Simulation summary

compound  symmetry  theory  result
Mn2Pd4Au3  C2/m  r2SCAN  average Bader volume per Mn atom 11.0 Å3; average Bader volume per Pd atom 16.2 Å3; average Bader volume per Au atom 18.3 Å3
BaMg(SeO4)2  R-3  r2SCAN  average Bader volume per Ba atom 24.3 Å3; average Bader volume per Mg atom 4.7 Å3; average Bader volume per Se atom 8.0 Å3; average Bader volume per O atom 15.0 Å3
Er2CoGa8  P4/mmm  r2SCAN  average Bader volume per Er atom 15.2 Å3; average Bader volume per Co atom 13.9 Å3; average Bader volume per Ga atom 18.3 Å3
Ba2AgIn2  C2/m  r2SCAN  average Bader volume per Ba atom 30.4 Å3; average Bader volume per Ag atom 31.5 Å3; average Bader volume per In atom 35.8 Å3
ScSnNbO6  P4_2nm  r2SCAN  average Bader volume per Sc atom 8.4 Å3; average Bader volume per Sn atom 9.9 Å3; average Bader volume per Nb atom 8.9 Å3; average Bader volume per O atom 13.4 Å3
TiPd6Te  P4/mmm  r2SCAN  average Bader volume per Ti atom 9.5 Å3; average Bader volume per Pd atom 16.2 Å3; average Bader volume per Te atom 19.8 Å3
C10H9NO6Zn  P-1  r2SCAN+rVV10  average Bader volume per N atom 13.3 Å3; average Bader volume per H atom 4.9 Å3; average Bader volume per Zn atom 10.8 Å3; average Bader volume per C atom 8.6 Å3; average Bader volume per O atom 16.4 Å3
Pt5CdP  P4/mmm  r2SCAN  average Bader volume per Pt atom 17.2 Å3; average Bader volume per Cd atom 13.1 Å3; average Bader volume per P atom 10.7 Å3
CaCuPu2O8  Cmmm  r2SCAN+U  average Bader volume per Ca atom 11.2 Å3; average Bader volume per Cu atom 9.4 Å3; average Bader volume per Pu atom 14.3 Å3; average Bader volume per O atom 13.6 Å3
defect chalcopyrite HgAl2Te4  -  r2SCAN+rVV10  average Bader volume per Hg atom 28.7 Å3; average Bader volume per Al atom 8.6 Å3; average Bader volume per Te atom 44.7 Å3
Hf3CBi2  Immm  r2SCAN+rVV10  average Bader volume per Hf atom 16.3 Å3; average Bader volume per C atom 13.4 Å3; average Bader volume per Bi atom 36.2 Å3
KCd5Cl11  C2/m  r2SCAN+rVV10  average Bader volume per K atom 22.9 Å3; average Bader volume per Cd atom 16.7 Å3; average Bader volume per Cl atom 30.2 Å3
Y2PdPt3Si4  P-4m2  r2SCAN  average Bader volume per Y atom 14.9 Å3; average Bader volume per Pd atom 18.7 Å3; average Bader volume per Pt atom 24.8 Å3; average Bader volume per Si atom 12.1 Å3
Ti5Ni4In  P4/m  r2SCAN  average Bader volume per Ti atom 11.1 Å3; average Bader volume per Ni atom 17.3 Å3; average Bader volume per In atom 20.6 Å3
HgGa2Br8  C2/c  r2SCAN+rVV10  average Bader volume per Hg atom 21.4 Å3; average Bader volume per Ga atom 12.7 Å3; average Bader volume per Br atom 37.0 Å3
Zn8In  I4/mmm  r2SCAN  average Bader volume per Zn atom 15.1 Å3; average Bader volume per In atom 20.0 Å3